Computed values

We ran r2SCAN on TiW2CrCo8 (P3m1) and found that its DOS within ~0.4 eV of E_F is 1.072 states/eV per atom, its spin polarization around the Fermi energy is -31.21 % and its maximum local spin moment is 3.067 Bohr magnetons.
When Ti₄SiC₃ MAX phase is calculated with r2SCAN, the ρ is 4.580 g/cm3, the mean nearest-neighbour (NN) spacing is 2.185 Å, the unit cell dimension a is 3.075 Å, the unit-cell parameter c is 22.63 Å and the ⟨d⟩ from the Si site to its 12 NNs is 2.885 Å. When it is measured, the density is 4.59 g/cm³ (theoretical density from lattice parameters) and a = 3.07, c = 22.6 Å.
When CaInVF6 (P312) is calculated with HSE06, the calculated E_gap is 3.41 eV.
When K2NiF4-type Ca2GeO4 (I4/mmm) (+1% uniaxial strain along [110]) is calculated with r2SCAN, the strain energy per atom is 0.713 meV atom⁻¹ and the uniaxial normal stress (compression negative) is 2.244 GPa.
When Sr₂TaNbN₂O₄ (P4cc, no. 103) is calculated with HSE06, the ρ is 6.776 g/cm3, the mean nearest-neighbour (NN) spacing is 2.050 Å, the unit cell dimension a is 5.573 Å and the unit-cell parameter c is 8.538 Å.
When CaPt₂GaSi (P4/nmm, no. 129) is calculated with PBEsol, the formation energy per atom is -0.95 eV atom⁻¹.
When NiNa₂Mn₂O₆ (R3, no. 146) is calculated with PBEsol, the magnetic moment per atom is 0.18 μB per atom.
We ran rev-vdW-DF2 on 3R-tantalum disulfide (R3m, no. 160) (+1% uniaxial strain along [1-100], other dimensions held) and found that its DOS within ~0.2 eV of E_F is 0.792 states/eV per atom, its average electron speed at the Fermi level is 2.568 10⁵ m/s, its strain energy per atom is 1.112 meV atom⁻¹ and its uniaxial normal stress (compression negative) is 1.937 GPa.
We ran PBEsol+DMFT on Co₃NiAl₂ (Cm, no. 8) (-1.6% biaxial strain in the (100) plane) and found that its largest screened d-shell local moment in the paramagnetic phase is 0.528 Bohr magnetons, its maximum short-time (τ = 0) d-shell moment is 1.506 Bohr magnetons and its effective mass enhancement is 1.811.
When Ba₄Pt₂AuZn (P-6m2, no. 187) is calculated with r2SCAN+rVV10, the cell volume per atom is 38.4 A^3/atom.
When Ag₄CuAuNb₂Te₈ (I-4m2, no. 119) is calculated with PBEsol, the calculated E_gap is 0.96 eV.
When LiY₂OsO₆ (P2₁/c, no. 14) is calculated with PBEsol, the formation energy per atom is -2.56 eV atom⁻¹.
When K3Ag2AuAs2 (C2/m) is calculated with HSE06, the calculated minimum direct energy gap is 1.533 eV.
We ran LDA on CdMg₄Se₃Te₂ (Cm, no. 8) (remark: doubtful: it includes the strain energy of another functional's geometry) and found that its formation energy per atom is -0.95 eV atom⁻¹.
When KLiZnS₂ (I-4m2, no. 119) is calculated with PBEsol0, the calculated E_gap is 4.34 eV.
We ran WC on Ba₂ZrPbO₆ (C2/m, no. 12) (remark: doubtful: it includes the strain energy of another functional's geometry) and found that its formation energy per atom is -2.66 eV atom⁻¹.
When K2NaLaF6 (I4/m) (+1.5% biaxial strain in the (001) plane, other dimensions held) is calculated with r2SCAN, the strain energy per atom is 1.070 meV atom⁻¹ and the average in-plane normal stress (+ tensile, − compressive) is 1.080 GPa.
We ran r2SCAN on MgMn2Hg2Te5 (Cm) (spins alternating (010) planes) and found that its magnetic moment per atom is 0.00 μB per atom.
When BaLaFeRuO₆ (P-42c, no. 112) is calculated with PBEsol+DMFT, the largest screened d-shell local moment in the paramagnetic phase is 4.462 Bohr magnetons and the maximum short-time (τ = 0) d-shell moment is 4.526 Bohr magnetons.
We ran GW (G0W0@PBEsol) on Tl₅Br₄I (C2/m, no. 12) (+3% biaxial strain in the (001) plane, other dimensions held) and found that its calculated minimum direct energy gap is 3.301 eV.
When CN₆O (Pnma, no. 62) (+0.75% biaxial strain in the (001) plane) is calculated with r2SCAN+D3(BJ), the mean nearest-neighbour (NN) spacing is 1.180 Å, the min. C–1NN distance is 1.217 Å, the distance from C to its farthest first-shell neighbor is 1.217 Å and the (001) out-of-plane strain is -0.302 %.
When Eu₂NiCuAs₂ (P-6m2, no. 187) is calculated with PBEsol, the cell volume per atom is 19.5 A^3/atom.
When Sc2InGaO6 (R3) (+0.75% uniaxial strain along [11-20]) is calculated with mBJ (remark: doubtful), the direction-averaged hole mass m_h (harmonic mean) is 2.523 mₑ.
When Ag2MoBr6 (R-3) is calculated with r2SCAN+rVV10, the formation energy per atom is -0.76 eV atom⁻¹.